[DFT-r2SCAN] gallium arsenide (F-43m), Cr-on-Ga substitution at the As-core perfect 60° dislocation, Burgers vector 1/2⟨110⟩, line along ⟨110⟩, glide plane (111), core structure: glide set, with a 5/7 ring and a single period, one defect per 16.0 Å of line: shortest bond length of Cr at the dislocation core in the 0 charge state = 2.41 angstrom, q_Löwdin(Cr) at the dislocation core, defect charge q = 0 = 0.84 e, local magnetic moment of Cr at the dislocation core, charge state 0 (Hirshfeld partitioning) = 3.20 μB, core-centre distance of the minimum-energy site, charge 0 = 2.1 angstrom, excess Voronoi volume of its most stable site in the clean dislocation core, for charge state 0 = -1.8 %